Calculated properties

amorphous In-Ga-Zn oxide (In:Ga:Zn = 3:2:1), Ga atom (bonded to 5 O; 2.56 Å from the defect) at interstitial H (charge -1; as a hydroxyl; nearest metals Ga at 2.6 Å, In at 2.7 Å, In at 2.8 Å, In at 3.0 Å and In at 3.4 Å) | r2SCAN (remark: not checked against measurements; a learned potential made the glass; it may ionize in a larger cell; metals trap two of the electrons, and in HSE06 such forms are almost never as stable as charge +1; without the cell's charged background, about 0.2 eV higher per unit of positive charge; with the core hole its sign may differ) | initial-state Ga 1s core-level binding energy shift relative to the Ga average in the defect-free film 0.16 eV | ΔEB(Ga 1s, initial state) with respect to the same site in the defect-free cell 0.05 eV
H-Ge(110) surface with each top Ge atom singly terminated, etch step (*Ge)(*GeH)2Ge• + CH3F(g) → (*Ge)(*GeH)2GeF + CH3(g) (the dangling bond taking F from CH3F), simulation box with 1.36 nm² in-plane area | transition-state theory on HSE06-D3(BJ)//r²SCAN+rVV10 with a CCSD(T) cluster correction (remark: this method missed its lab check on barriers; semilocal DFT tends to lower or remove radicals' barriers) | log10(r/s⁻¹) for barrier crossing per vacant site from the gas at 1 Torr and 25 °C -16.1 | log10(r/s⁻¹) for barrier crossing per vacant site from the gas at 1 Torr and 250 °C -7.5 | log10(r/s⁻¹) for barrier crossing per vacant site from the gas at 1 Torr and 600 °C -2.7 | log10 k (k in s⁻¹, reaction from the adsorbed state, 25 °C) -9.2 | log10 k (k in s⁻¹, reaction from the adsorbed state, 250 °C) 0.1
In-Ga-Zn oxide (amorphous, 1:4:1 metal atomic ratio), O atom (bonded to 2 In, 1 Ga and 1 Zn at 1.86 to 2.34 Å), quenched structure 4, no defects | HSE06 on r²SCAN geometries (remark: such values missed their lab check; a learned potential made the glass) | ¹⁷O quadrupolar coupling constant C_Q -3.19 MHz
gas-phase silylation Hf(N(CH3)2)3Cp + SiH4 → Hf(N(CH3)2)2(SiH3)Cp + HN(CH3)2 | transition-state theory with Eckart tunneling on PW6B95-D3(BJ)//ωB97X-D3(BJ) (remark: not checked against measurements) | common logarithm of the high-pressure limiting rate coefficient in cm³ molecule⁻¹ s⁻¹ at 100 °C -30.0 | common logarithm of the high-pressure limiting rate coefficient in cm³ molecule⁻¹ s⁻¹ at 200 °C -26.6 | common logarithm of the high-pressure limiting rate coefficient in cm³ molecule⁻¹ s⁻¹ at 300 °C -24.3 | common logarithm of the high-pressure limiting rate coefficient in cm³ molecule⁻¹ s⁻¹ at 400 °C -22.7
the gas-phase reaction SiCl3(CH2CH2CH3) + SiH3NHSiH3 → SiCl2(N(SiH3)2)(CH2CH2CH3) + HCl, second reactant: a molecular model of an imide bridge; surface modeled: silicon nitride | ωB97X-D3(BJ) | molar reaction entropy ΔrS at T = 298 K and p = 1 bar -45.9 J/(mol K)
interstitial oxygen in amorphous indium gallium zinc oxide (In:Ga:Zn = 10:1:1), at a site where it relaxes in charge state 0 to a peroxide ion, with O–In bonds of 2.17 and 2.21 Å on one O and 2.16 and 2.24 Å on the other | HSE06 (relaxed in HSE06) (remark: a learned potential made the glass; not checked against measurements, and a related check on crystals missed; one site in one model; includes a lasting rearrangement of the glass) | (−1/0) defect level below the bottom of the conduction band -0.31 eV | (−2/0) defect level above the top of the valence band 1.84 eV | (−1/0) defect level above the top of the valence band 2.41 eV
amorphous Ga-Zn-O with Ga:Zn = 1:2, Ga atom (neighbours O at 1.83, 1.86, 2.00 and 2.19 Å; H at 1.67 Å; nearest metal Ga at 2.96 Å; 1.67 Å from the defect) at an O vacancy holding one H (charge 0; as H on metal; the missing O was bonded to 2 Ga and 1 Zn; nearest metals Zn at 1.7 Å, Ga at 2.1 Å, Ga at 2.1 Å, Ga at 3.4 Å and Zn at 3.4 Å) | r2SCAN (remark: not checked against measurements; a learned potential made the glass; it may ionize in a larger cell; this method's Ga and In couplings were 30 to 70% too small in two measured radicals; the isotropic part lacks core polarization; this form is never the stable one in HSE06) | Fermi contact term of the ⁶⁹Ga nucleus 379 MHz | smallest-magnitude ⁶⁹Ga A-tensor principal value 360 MHz | principal ⁶⁹Ga HFCC (middle in magnitude) 361 MHz | principal value of A(⁶⁹Ga) with the largest magnitude 417 MHz
bare Mo(110), band of the bend of CH bonded to two C and two Mo (mixed with the C-C stretch of CH bonded to two C and Mo; the highest in wavenumber of 7 such; one mode per cell) at the reacting site before the step C5H5* + H* → CpH (earlier: CpH dissociates at a bond to H), 1.1 nm² cell | rev-vdW-DF2 (remark: such values missed their lab check in r2SCAN+rVV10) | wave number (harmonic) 1319 cm⁻¹
wurtzite BeO (No. 186), Fe_i | HSE06 (remark: a lower state may be missing; a further charge may be stable; the guest may have taken a host atom's site; this method missed its lab check) | highest thermodynamically stable charge state 3 e
stibnite Sb2S3 (Pnma), Ga on Sb's site, on the 4c site with 5 S neighbours at a mean 2.70 Å | r²SCAN+rVV10 with HSE06 band edges (remark: a lower state may be missing; such peaks were too low in GaN) | free-to-bound emission peak (radiative hole capture, initial q = -2) 0.67 eV
normal As–As bond in the vicinity of the GaAs(001)/Al2O3 interface (GaAs with As termination), 1.0 Å into the GaAs from interface 1, the upper As-terminated (001) face of GaAs against Al2O3, total charge 0, reaction: among the atoms of As-As + HF, a step that breaks As-H and forms As-H | r2SCAN (remark: one path at one site in one model; a more direct path may be much lower; only H's modes are counted; not checked against measurements) | ΔZPE of the forward barrier for H 0.003 eV | ZPE correction to the forward barrier (D) 0.002 eV | zero-point energy correction to the reverse barrier for hydrogen 0.022 eV | ΔZPE of the reverse barrier with deuterium 0.015 eV | ΔZPE of reaction for H -0.019 eV | zero-point energy contribution to ΔE of reaction, with deuterium -0.013 eV
beta-Si3N4, (O_N + Hf_Si) complex, q = 0, S = 1/2, 3-fold coordinated N site with a mean Si–N distance of 1.73 Å, approximate Cs symmetry | HSE06 (remark: this charge is never the stable one) | net unpaired spin on all hafnium atoms combined 0.47 electrons | net unpaired spin on all nitrogen atoms combined 0.26 electrons | net unpaired spin on all oxygen atoms combined 0.03 electrons | net unpaired spin on all silicon atoms combined 0.24 electrons